B2CS (space group I-42d) by HSE06, on the structure from r2SCAN, of the electrons alone, at long wavelengths → n_HSE06 2.670, birefringence at the HSE06 level 0.107